{"compound": "Zn2PI", "space_group": "R3m, rhombohedral", "method": "SevenNet-l3i5+D3(BJ) (machine-learned potential)", "shear modulus (Hill average) [GPa]": 14.85, "Young's modulus (Hill average) [GPa]": 39.76, "elastic constant C11 [GPa]": 89.25, "elastic constant C12 [GPa]": 41.33, "elastic constant C13 [GPa]": 14.65, "elastic constant C33 [GPa]": 64.00}